First-principles data

compound	space group	theory	result
Mg4Cu	I4/m, #87	r2SCAN	PDOS(EF) of copper 3d orbitals per eV per atom of Cu 0.049
Pd7AuAs2	I4/mmm, #139	r2SCAN	PDOS(EF) of palladium 4d orbitals per eV per atom of Pd 0.39; PDOS(EF) of gold 5d orbitals per eV per atom of Au 0.22; PDOS(EF) of arsenic 4s orbitals per eV per atom of As 0.068; PDOS(EF) of arsenic 4p orbitals per eV per atom of As 0.59